DFT results

Sn2CSi in P3m1, uniaxial strain ∥ [0001]: -1.2%; DFT (PBE); lattice constant a 3.923 Å; lattice constant c 6.521 Å; density 5.303 g/cm³; mean distance to the nearest neighbour 2.322 Å; shortest distance from Si to its first shell of neighbours 2.509 Å; longest distance from Si to its first shell of neighbours 2.607 Å
Ta4WN5 in P-6m2, +2% uniaxial strain along [0001]; r2SCAN meta-GGA; lattice constant a 2.919 Å; lattice constant c 14.67 Å; density 15.01 g/cm³; mean distance to the nearest neighbour 2.228 Å; shortest distance from N to its first shell of neighbours 2.212 Å; longest distance from N to its first shell of neighbours 2.246 Å